Calculated properties

At the linear response in r2SCAN level, Co3Al3Si4 (space group Im-3m) shows an EPC constant λ of 0.31.
According to linear response in r2SCAN, monoclinic Sc5SiSe5 (space group Cm) (spin-orbit: if heavy) has an EPC constant λ of 0.18.
According to linear response in r2SCAN, hexagonal CaNi6Si4 (space group P-6m2) has an EPC constant λ of 0.27.
According to linear response in r2SCAN, tetragonal ScZnAl2 (space group P4/mmm) has an EPC constant λ of 0.20.